rutile (titanium dioxide), Pd_Ti center, charge -1, spin 1/2, about D2h symmetry, nucleus: O with 2 Ti at 1.86 to 1.87 Å and 1 Pd at 2.11 Å, 2.11 Å from the atom with the most spin, mean of 2 alike by DFT-HSE06 → isotropic ¹⁷O HFCC -94.7 MHz, axial component of the ¹⁷O hyperfine tensor, (A∥ − A_iso)/2 -10.0 MHz, quadrupolar coupling constant χ of oxygen-17 -3.21 MHz, quadrupolar asymmetry parameter ηQ 0.37, N↑ − N↓ in the atom's Voronoi cell 0.075 electrons, integrated s spin density inside the atomic PAW sphere 0.011 electrons
Ru(0001), with a full layer of H in fcc hollows, Al atom (bonded to 3 N, and to Ru of the surface) of intact adsorbed Al(NMe2)3, coverage 0.99 per nm² by RPBE ΔSCF on r2SCAN+rVV10 geometries (remark: its lab check passed, but had no case like this; its calibration, in a metal, may not carry over; a bond of the surface opens) → Al 2p3/2 core-level binding energy relative to EF (calibrated against one experimental peak) 72.85 eV
monoclinic hafnium oxide (P21/c, #14), Si_Hf-W_Hf complex, net magnetization 0 μB (q = +2), 1 μB (q = +1) by DFT-HSE06 (remark: such barriers missed their lab check, and real ones can be far lower) → classical e⁻ capture barrier (CCD curve crossing, q_initial = +2) 0.74 eV, Marcus activation energy for electron capture by the defect in charge state +2 0.72 eV
monoclinic gallium oxide, Si_Ga-Zn_Ga complex, ground-state configuration in each charge state by DFT-r2SCAN (remark: not checked against measurements) → (+/0) thermodynamic transition level above the valence band edge 0.09 eV, pressure derivative of the (+1/0) level position above the valence-band maximum -5 meV/GPa, pressure coefficient of EC − ε(+1/0) 50 meV/GPa
the transition state for diffusion of N into the Cu(100) surface, the most weakly bound atom of an adsorbed layer of 5.1 N atoms/nm² (3 per cell), with the others left on the surface, between its most stable site on the surface and that up to 2.15 Å deep by rev-vdW-DF2 → maximum host displacement Δr_max due to all N atoms in the cell 1.25 Å, energy cost of the host-lattice distortion caused by all N atoms in the cell together 1.54 eV
hydroxylated rutile SnO2(110), with 4.7 terminal OH and 4.7 bridging OH per nm², reaction O-H* + SnBr4 → O-SnBr3* + HBr (first ligand exchange), 1.29 nm² cell by RPBE//r2SCAN+rVV10 (remark: not checked against measurements; sensitive to the slab's thickness) → pre-reaction adsorption energy, negative when bound 0.71 eV, reaction energy from separated reactants to separated products 1.10 eV, ΔE_rxn from the separated reactants to the adsorbed products, prior to desorption 1.17 eV, desorption energy of the volatile product -0.07 eV
diffusion of the interstitial N along the Σ5 (310)[001] symmetric tilt grain boundary in CsCl-type NiAl by DFT-r2SCAN (remark: not checked against measurements) → migration energy barrier in the [001] direction 0.50 eV, migration energy barrier in the [1-30] direction 1.45 eV, lowest-direction migration energy relative to bulk -0.04 eV, migration barrier in the easiest direction minus the bulk's, plus the segregation energy -1.41 eV
amorphous In-Zn-O with In:Zn = 1:1, Zn atom (bonded to 4 O; 3.56 Å from the defect) at interstitial H (charge -1; as H on metal; nearest metals In at 1.8 Å, In at 1.9 Å, Zn at 2.9 Å, Zn at 3.0 Å and Zn at 3.2 Å) by LAK on r2SCAN geometries (remark: such values missed their lab check; a learned potential made the glass; usually not the lowest form at this charge) → ⁶⁷Zn quadrupole coupling constant (C_Q) 23.8 MHz
tricarbonyl(1,3-cyclohexadiene)ruthenium adsorbed on bare W(110), adsorbed as the whole molecule, 0.88 per square nanometre by r2SCAN+rVV10 (remark: partly dissociated, with a bond stretched by over 18%) → slab deformation energy 0.63 eV, energy cost of distorting the adsorbate from its free geometry to its adsorbed geometry 7.40 eV, ΔE_int of the deformed adsorbate and slab -14.04 eV
gaseous BH(PH3), name: hydrido(phosphine)boron by binary-encounter-Bethe (BEB) theory on Hartree-Fock orbitals with an ωB97M-V threshold (remark: this method missed its lab check) → maximum total electron ionization cross section σ_max 7.51 Å²
indium arsenide (F-43m, #216), (111)[11-2] shear superimposed on a constant hydrostatic tensile stress of 2 GPa, other stress components relaxed, stress and strain relative to the hydrostatic state by DFT-r2SCAN → length of the most stretched In–As bond at 0% shear strain 2.679 Å, length of the most stretched In–As bond at 1.4% shear strain 2.680 Å, length of the most stretched In–As bond at 3.5% shear strain 2.681 Å, length of the most stretched In–As bond at 7% shear strain 2.684 Å, length of the most stretched In–As bond at 10.5% shear strain 2.689 Å, length of the most stretched In–As bond at 14% shear strain 2.696 Å
amorphous InGaZnO4 quenched at 3 K/ps, O atom (bonded to 2 In and 2 Zn at 2.02 to 2.12 Å), melt-quench model no. 6, without defects by DFT-r2SCAN (remark: such values missed their lab check; a learned potential made the glass) → oxygen-17 quadrupolar coupling C_Q 2.97 MHz, ηQ 0.41
titanium diboride (P6/mmm, #191), Nb_Ti center, chemical potentials bounded by the elemental phases or spontaneous vacancy formation, competing compounds not considered by RPBE on r2SCAN geometries (remark: not checked against measurements; may not be converged with the cell's size) → dissolution energy of Nb from bulk Nb (Ti-rich) 0.70 eV, dissolution energy of Nb from bulk Nb (B-rich) -2.41 eV
Si2H6* ⟶ SiH3SiH2* + H* on a 17.7 nm⁻² Pt-precovered, Si-terminated PtSi(011) surface (b < a < c), supercell area of 1.58 nm² by harmonic transition-state theory on rev-vdW-DF2 (remark: this method missed its lab check on clean surfaces' barriers; a pose with a barely broken bond is lower; an adsorbed state may be short-lived; no saddle, as the path falls straight to the products; may be too fast, as any rise to the separated fragments isn't counted; a reactant or product has no intact minimum) → log10 kb (s⁻¹ per site, unit coverages) at 300 °C 0.1
4H-SiC (P63mc), Al on Si's site next to a vacancy of C, on the hexagonal site of C and the quasi-cubic site of Si, net spin 1 μB at charge 0 and 0 μB at charge -1 by DFT-r2SCAN (remark: the spin is unsure; such values missed their lab check) → free-to-bound emission linewidth at 0 K (hole capture in charge state -1) 0.41 eV
wurtzite Zn0.67Mg0.33O with Sn on 4.17% of the cation sites and compensating vacancies on 4.17% of the cation sites, stress-free, one quasi-random Zn28Mg16Sn2O48 cell, lowest unconstrained path found for polarization reversal in 48 formula units by DFT-r2SCAN (remark: not checked against measurements) → polarization switching barrier 16.4 meV per formula unit
ditungsten carbide (P-31m, #162), one Cl atom captured by the C monovacancy, lowest-energy C site by RPBE on rescaled r2SCAN geometries (remark: not checked against measurements; includes the vacancy's move to another kind of site) → log₁₀ cv for 50% Cl trapping at 100 °C (cv in vacancies per host atom) -12.6, log₁₀ cv for 50% Cl trapping at 400 °C (cv in vacancies per host atom) -7.4, log₁₀ cv for 50% Cl trapping at 800 °C (cv in vacancies per host atom) -4.9
gaseous InHI2, name: hydridodiiodoindium by G0W0@ωB97X-D3(BJ)//ωB97X-D3(BJ) (remark: not checked against measurements) → ionisation energy of occupied level 2, counted from the highest, degenerate levels grouped 9.9 eV, ionisation energy of occupied level 3, counted from the highest, degenerate levels grouped 10.3 eV, ionisation energy of occupied level 4, counted from the highest, degenerate levels grouped 11.0 eV, ionisation energy of occupied level 5, counted from the highest, degenerate levels grouped 11.6 eV, ionisation energy of occupied level 6, counted from the highest, degenerate levels grouped 14.5 eV, ionisation energy of occupied level 7, counted from the highest, degenerate levels grouped 20.7 eV
amorphous In-Ga-O with In:Ga = 1:1, O atom (bonded to 2 In and 1 Ga; 2.83 Å from the defect) at an O vacancy holding two H (charge 0; as two H on metals; the missing O was bonded to 2 In and 2 Ga; nearest metals Ga at 2.2 Å, Ga at 2.2 Å, In at 2.3 Å, In at 2.8 Å and In at 3.4 Å) by HSE06 on r2SCAN geometries (remark: such values missed their lab check; a learned potential made the glass) → oxygen-17 quadrupolar coupling C_Q 5.84 MHz
beta-silicon nitride (P63/m, #176), Mg_Si-Si_N complex, N site surrounded by 3 Si atoms averaging 1.74 Å away, m_tot(q = -1) = 0 μB, m_tot(q = -2) = 1 μB, q = -1 not in its ground-state configuration by HISS (remark: such values missed their lab check) → free-to-bound emission linewidth at 0 K (hole capture in charge state -2) 0.47 eV
α-cristobalite SiO2(101) with a single-silanol density of 4.9 nm⁻², band of the free O-H stretch of hydrogen-bonded OH2 bonded to Y (one mode per cell) at the reacting site before the step Y-O-H* + HfCl4 → Y-O-HfCl3* + HCl (earlier: YCp3 binds at O-H and loses Cp as CpH, then H2O replaces the grafted group's Cp with OH, releasing CpH (twice)), 1.6 nm² surface cell by DFT-PBEsol (remark: one OH had gained or lost an atom beforehand, which the equation doesn't show) → mean bond distance of the stretching bonds 0.973 Å
the aqueous cleavage of the Si-N bond of SiF2-NH in the ring SiF2NH(SiH2NH) (a cluster model of silicon nitride) by HF2⁻, 3 further explicit waters, etchant at 1 mol/L, associative path by LC-ωPBE-D3(BJ)/SMD//B3LYP-D4 (remark: this method missed its lab check; rough, as its top isn't a saddle; ωB97M-V's Si-N barriers are far below those from measured etch rates) → largest free energy barrier at 25 °C measured from the reactants or any preceding minimum 32.5 kJ mol⁻¹, lg(k/s⁻¹) per bond from Eyring theory at 25 °C and c(etchant) = 1 mol/L 7.1
gallium nitride, Pt_Ga center, charge +2, spin 1/2, about Cs symmetry, nucleus: N with 4 Ga at 1.92 to 1.96 Å, 4.91 Å from the atom with the most spin, mean of 2 alike by DFT-HSE06 → smallest-magnitude principal value of the ¹⁴N hyperfine tensor 2.14 MHz, intermediate-magnitude principal value of the ¹⁴N hyperfine tensor 2.15 MHz, ¹⁴N hyperfine A-tensor eigenvalue with the largest absolute value 6.14 MHz, core-polarization correction to the ¹⁴N Fermi-contact hyperfine coupling -1.30 MHz
bilayer of ZrSSe (Se-Zr-S from the bottom) on ZrSSe (S-Zr-Se from the bottom) in AbC BcA stacking, site letters run upward through the stack, cations lowercase and anions uppercase by rev-vdW-DF2 (remark: not checked against measurements; sensitive to the choice of valence shells) → ΔE relative to AbC AbC stacking 35.86 meV per unit cell, van der Waals gap (distance between facing atomic planes) 3.165 Å